When a neutral H interstitial in SrSe (space group I4/mmm) (under +3% of biaxial strain in the (001) plane, 32-atom cell) is calculated with HSE06+D3(BJ), the theoretical energy gap between occupied and unoccupied states is 1.492 eV, the M_tot per cell is 1 Bohr magnetons and the largest local magnetic moment (spin contribution) is 0.239 Bohr magnetons.